First-principles data

BiScS2 in No. 15 by r2SCAN+rVV10 → elastic constant (C46) -3.9 GPa
ZrCr3 in R-3m by r²SCAN → elastic constant (C11) 189 GPa, elastic constant (C12) 29.6 GPa, elastic constant (C13) 41.1 GPa, elastic constant (C33) 158 GPa, elastic constant (C44) 38.6 GPa, elastic constant (C14) 1.4 GPa
Sc3AlN2 in No. 194 by r²SCAN → elastic constant (C11) 279 GPa, elastic constant (C12) 73.6 GPa, elastic constant (C13) 56.0 GPa, elastic constant (C33) 276 GPa, elastic constant (C44) 92.4 GPa
MnSeO4 in No. 62 by r2SCAN+U → elastic constant (C11) 144 GPa, elastic constant (C12) 49.0 GPa, elastic constant (C13) 55.6 GPa, elastic constant (C22) 84.9 GPa, elastic constant (C23) 33.4 GPa, elastic constant (C33) 82.6 GPa
PrOs4B4 in No. 86 by r²SCAN → elastic constant (C16) 21.1 GPa
Y2Zr3Ni2 in No. 12 by r²SCAN → elastic constant (C44) 36.6 GPa, elastic constant (C55) 21.9 GPa, elastic constant (C66) 39.6 GPa, elastic constant (C15) -5.1 GPa, elastic constant (C25) -8.6 GPa, elastic constant (C35) -10.9 GPa
TaWB3 in No. 63 by r²SCAN → elastic constant (C44) 233 GPa, elastic constant (C55) 260 GPa, elastic constant (C66) 245 GPa
Ba2MgB6O12 in No. 148 by r²SCAN → elastic constant (C11) 186 GPa, elastic constant (C12) 40.0 GPa, elastic constant (C13) 33.3 GPa, elastic constant (C33) 78.6 GPa, elastic constant (C44) 16.1 GPa, elastic constant (C14) -9.1 GPa
Y2CoNiSn4 in Pm by r²SCAN → elastic constant (C44) 44.2 GPa, elastic constant (C55) 19.1 GPa, elastic constant (C66) 44.3 GPa, elastic constant (C15) -1.9 GPa, elastic constant (C25) 5.7 GPa, elastic constant (C35) -10.8 GPa
Ru3Al2Ge in No. 65 by r²SCAN → elastic constant (C44) 126 GPa, elastic constant (C55) 119 GPa, elastic constant (C66) 117 GPa
La2Y3Rh2 in C2/m by r²SCAN → elastic constant (C11) 68.9 GPa, elastic constant (C12) 33.2 GPa, elastic constant (C13) 26.3 GPa, elastic constant (C22) 88.0 GPa, elastic constant (C23) 26.4 GPa, elastic constant (C33) 73.5 GPa
ScMgIn in No. 194 by r²SCAN → elastic constant (C11) 126 GPa, elastic constant (C12) 46.5 GPa, elastic constant (C13) 17.3 GPa, elastic constant (C33) 146 GPa, elastic constant (C44) 29.7 GPa